Simulation summary

According to r²SCAN, BaSrBiTaO6 (Pc) has a formation energy of -2.76 eV per atom.

At the r2SCAN+rVV10 level, skutterudite Sn3Ir2Te3 (R-3) shows a formation energy of -0.45 eV per atom.

At the r²SCAN level, hexagonal ZrP shows a formation energy of -1.56 eV per atom.

According to r²SCAN, Sn3Ir (#64) has a formation energy of -0.17 eV per atom.

According to r²SCAN, Os4Ru4WTi4Sc3 (#225) has a formation energy of -0.64 eV per atom.

At the r²SCAN level, NaBa4Lu3H6O6 (I4/mmm) shows a formation energy of -2.11 eV per atom.

According to r²SCAN, Ta2Rb3As4O12I (#14) has a formation energy of -2.01 eV per atom.

At the HSE06+D3 level, BiB3O6 (#29) shows a formation energy of -2.26 eV per atom.

At the r2SCAN+rVV10 level, InRh3Te2S3 (P212121) shows a formation energy of -0.55 eV per atom.

At the HSE06 level, Ti7Ga8PbO28 (#1) shows a formation energy of -2.38 eV per atom.

According to r2SCAN+rVV10, La29As24Te4Se3 (#12) has a formation energy of -1.86 eV per atom.

At the PBEsol level, Nb2Sc3Si3 (#193) shows a formation energy of -0.80 eV per atom.